DFT results

r²SCAN ΔSCF on r²SCAN+rVV10 geometries predicts that a C atom (bonded to H, N and 2 C; one of 2 alike) of intact adsorbed SiH3(NiPr2) on O(2×2)/Ru(0001) surface with hcp-site O at 1/4 ML coverage (surface concentration Γ = 0.99 nm⁻²) (remark: not checked against measurements; at best metastable, as a reacted form is lower) has an initial-state part of the C 1s shift (relative to C bonded to H, N and 2 C in gaseous SiH3(NiPr2), after adding the adsorbate-free surface's work function) of 0.92 eV.